First-principles data

[DFT-PBEsol] AgGa (R-3m, no. 166), in the unit cell of AgAl: density of electronic states g(E) within roughly 0.2 eV on either side of the Fermi level = 0.336 states/eV per atom, Drude ħω_p (rms average over x, y and z) = 9.293 eV, ωp (basal plane) = 9.885 eV, c-axis unscreened plasma energy = 7.980 eV, ρ × λ (directional average) = 7.227 10⁻¹⁶ Ω m², resistivity–mean free path product in the basal plane = 6.313 10⁻¹⁶ Ω m²
[DFT-PBEsol] Sc2AlN3 (P-3m1, no. 164), under uniaxial strain of +1.6% in the [0001] direction: volume = 10 Å³/atom
[DFT-PBE] BST50 (P4/mmm, no. 123), ordered P4/mmm structure with 67% unlike-atom pairs: volume = 13 Å³/atom
[DFT-PBEsol] Mn2PdCdSb2 (Pm) (remark: doubtful: the cells may differ in a second way, such as a distortion that only some of them made, so their differences needn't come from the stated change): volume = 19 Å³/atom
[DFT-PBEsol] Ba2TiNbS6 (P-3m1): volume = 22 Å³/atom
[DFT-PBEsol] Sc2GaN3 (P-3m1), +1% biaxial strain in the (0001) plane: theoretical VBM–CBM gap = 0.7 eV
[revTPSS] ZrCd2 (I4/mmm, no. 139), biaxial ε∥ = -1.5%, (001) plane: density of electronic states g(E) within roughly 0.2 eV on either side of the Fermi level = 0.625 states/eV per atom, avg. Fermi velocity vF = 5.607 10⁵ m/s
[DFT (LDA)] SiSn (P3m1): formation energy per atom = 0.2 eV atom⁻¹
[DFT-PBE] ordered Sn0.2Ge0.8Te (Cm, no. 8), biaxial ε∥ = +2.4%, (001) plane: conduction-band effective mass = 0.18 m_e
[DFT (LDA)] HfNb2CN2 (P3m1): formation energy per atom = -1.4 eV atom⁻¹
[PET-OMAD-S (machine-learned potential)] InGaAl2Sb4 (Pm), -1% uniaxial strain along [001]: volume = 30 Å³/atom
[DFT-PBEsol] VMo4Si10 (I4/mmm, no. 139), pressure: 5 GPa: ΔV/V0 = -2.224 %